Calculated properties

Compound & Symmetry & Case & Method & Result & experiment \\
\hline
AgZnCl$_{3}$ & C2/c & - & r²SCAN+rVV10 & shear modulus 8 GPa; Young's modulus 22 GPa & - \\
ZrMoSi & Pnma & - & r2SCAN & net moment 0.00 μB per atom & - \\
La2Cu15Al2 & R-3m & - & r²SCAN with the coupling to phonons & Sommerfeld coefficient γ in r2SCAN, with any correction for spin-orbit coupling 37.27 mJ/(mol K²) & - \\
YCo2Si2 & I4/mmm & - & r²SCAN+rVV10 & shear modulus 111 GPa; Young's modulus 271 GPa & - \\
MgAl$_{2}$O$_{4}$ spinel & Fd$\bar{3}$m & - & Boltzmann equation in r²SCAN & share of the lattice thermal conductivity that is tunnelling between modes at 300 K by the Boltzmann equation in r2SCAN 3.00 %; ratio of the best direction's lattice thermal conductivity to the worst's at 300 K by the Boltzmann equation in r2SCAN 1.00; lattice thermal conductivity in its worst direction at 300 K by the Boltzmann equation in r2SCAN 35.84 W/(m K); mean width of the phonons, as a share of their frequency, at 300 K by the Boltzmann equation in r2SCAN 0.80 %; mean lattice thermal conductivity in r2SCAN at 300 K 35.8 W/(m K) & thermal conductivity 15.1 W/(m K) (spinel, ceramic) \\
Fe2NiB & Pnma & (121) surface & r2SCAN & work function 4.55 eV & - \\
wurtzite InP & P6$_{3}$mc & temperature: 300, grain: 2 & Boltzmann equation in r²SCAN+rVV10 & mean lattice thermal conductivity at 300 K by the Boltzmann equation in r2SCAN 58.25 W/(m K); lattice thermal conductivity in its worst direction at 300 K by the Boltzmann equation in r2SCAN 57.46 W/(m K); ratio of the best direction's lattice thermal conductivity to the worst's at 300 K by the Boltzmann equation in r2SCAN 1.04; mean width of the phonons, as a share of their frequency, at 300 K by the Boltzmann equation in r2SCAN 0.26 %; share of the lattice thermal conductivity that is tunnelling between modes at 300 K by the Boltzmann equation in r2SCAN 0.08 %; mean lattice thermal conductivity in grains of 2 nm at 300 K by the Boltzmann equation in r2SCAN 0.863 W/(m K) & InP (cubic, F-43m): thermal conductivity 70 W/(m K) \\
LaPd$_{8}$Cu$_{4}$ & I4/mmm & - & r2SCAN & shear modulus 51 GPa; Young's modulus 137 GPa & - \\